First-principles data

CoCu in #194, (10-10) facet, 4.3 Å thin film by GGA-PBE => magnetic moment 0.88 μ_B/atom
Co3Pd in #187 by GGA-PBE => magnetic moment 1.34 μ_B/atom
Cr2S4Ti in #12, (001) facet, 10.6 Å thin film by AM05 => magnetic moment 0.40 μ_B/atom
L12 FeNi3 by GGA-PBE => magnetic moment 1.18 μ_B/atom; vs observed: saturation moment per atom = 1.2 μB (Cu3Au type, 0 K, ordered state)
CoPd in #166, (11-20) facet, 9.4 Å thin film by GGA-PBE => magnetic moment 1.12 μ_B/atom
Mn2Au5 in C2/m by GGA-PBEsol => magnetic moment 1.19 μ_B/atom
AlAsMn2 in #4, (100) facet, 14.1 Å thin film by GGA-PBE => magnetic moment 1.05 μ_B/atom
Co in Fm-3m, (001) surface, 5.3 Å film by PW91 => magnetic moment 1.80 μ_B/atom
cobalt chloride in #164 by LDA (VWN)+U => magnetic moment 1.00 μ_B/atom
Co3Al in Pm-3m, (111) surface, 4.1 Å film by GGA-PBEsol => magnetic moment 1.13 μ_B/atom
Fe2CoNi in P4/mmm by LDA => magnetic moment 1.97 μ_B/atom
Sr2HfRuO6 in I4/m, (100) surface, 5.6 Å film by GGA-PBEsol => magnetic moment 0.20 μ_B/atom
CoTiO3 in R-3 by GGA-PBEsol => magnetic moment 0.60 μ_B/atom
gadolinium antimonide, (001)-cut slab, approximately 9 Å thick, with La on the outermost Gd sites by LDA => magnetic moment 1.17 μ_B/atom
CrTaO4 in I41md by BLYP => magnetic moment 0.50 μ_B/atom
PtCu, (11-20) film, about 10 Å thick ({110} on the underlying cubic axes), with Ni for the outermost Cu by AM05 => magnetic moment 0.14 μ_B/atom
MnPtS4, free-standing 2D crystal by HSEsol => magnetic moment 0.50 μ_B/atom
beta-manganese monoboride, (001) facet, 6.1 Å thin film by vdW-DF-C09 => magnetic moment 0.73 μ_B/atom
MnNiTe2 in P-3m1, (10-10) surface, 13.9 Å film by GGA-PBE => magnetic moment 0.83 μ_B/atom
A-gadolinium oxide, (0001) facet, 17.5 Å thin film by r²SCAN+rVV10 => magnetic moment 2.80 μ_B/atom
AgCo in #187, (11-20) facet, 9.3 Å thin film by GGA-PBEsol => magnetic moment 0.86 μ_B/atom
diberyllium boride, (111)-cut slab, approximately 11 Å thick, with Mn on the outermost Be sites by GGA-PBE => magnetic moment 0.49 μ_B/atom
Heusler MnNi2Sn, (110) facet, 4.2 Å thin film by GGA-PBEsol => magnetic moment 1.11 μ_B/atom
CoPt in Pmma, (001) surface, 18.2 Å film by GGA-PBEsol => magnetic moment 1.17 μ_B/atom